When La3Au3Bi4 (space group I-43d, cubic) is calculated with HSEsol, the E_form is -0.98 eV per atom.

When Zn2NiSeO6 (space group R3, rhombohedral) is calculated with r2SCAN+U, the E_form is -1.22 eV per atom.

We ran DFT (r2SCAN) on Mn3Fe (space group Pmmm, orthorhombic) and found that its E_form is 0.04 eV per atom.

When Mn2Fe5Al (space group R-3m, rhombohedral) is calculated with DFT (r2SCAN), the E_form is 0.04 eV per atom.